DFT results

MACE-MPA-0 (machine-learned potential) gives ScMnCuPt (F-43m, cubic) a lowest zone-center optical phonon frequency (negative if imaginary) of 82.92 cm^-1. r2SCAN+D3(BJ)-ATM+SOC gives Rh3Zn2Sb (P-3m1) a DOS within ~0.2 eV of EF of 0.519 states/eV per atom. PBEsol gives ordered Ba0.25Ca0.75Se (Cmmm, orthorhombic) a lowest zone-center optical phonon frequency (negative if imaginary) of 67.55 cm^-1, a mean clamped-ion dielectric constant of 5.836 and a polarization-averaged long-wavelength refractive index of 2.416. HSE06 predicts that B3 BeS (-1% uniaxial strain along [110]) has a computed energy band gap of 4.07 eV. In the lab, unstrained BeS (F-43m) shows a band gap of 5.5 eV. PBEsol predicts that TiV2Co6Sn3 (Immm, orthorhombic) (at 16 GPa) has a DOS within ~0.4 eV of EF of 0.971 states/eV per atom, a spin polarization ratio near the Fermi energy of 5.12 % and a max. atomic spin moment ms of 0.961 μ_B. r2SCAN+SOC predicts that Ga2AlBP4 (R3m) has a V/N of 18.2 Å³ per atom. r²SCAN predicts that In4NAs2Bi (R3m, rhombohedral) has a V/N of 27.1 Å³ per atom. PBEsol gives Ti2MoAlN2 (Imm2, orthorhombic) (at 4 GPa) a computed energy band gap of 0.00 eV.